First-principles data

| Crystal | Space group | Case | Theory | Result |
|---|---|---|---|---|
| TiNb3CN3 | Pm-3m, #221 | neutral niobium on the titanium site, 32-atom cell | r2SCAN meta-GGA | mean radial shift ⟨Δr⟩ of the defect's first neighbours (negative if inward) 0.057 Å; largest displacement of a host atom 0.057 Å |
| La3Pd3Ge | - | (010) thin film, about 9 Å thick (on the ordered crystal's own axes), with Y for the outermost La | HSE06 hybrid DFT | vacuum work function 3.41 eV |
| Cd4ZnS5 | I-4, #82 | - | HSE06 hybrid DFT | average volume per atom 24.3 Å³ per atom |
| MgPt2Ni | P4/mmm | neutral O interstitial, 32-atom cell, from the pure elements | r2SCAN meta-GGA | E_f 1.89 eV |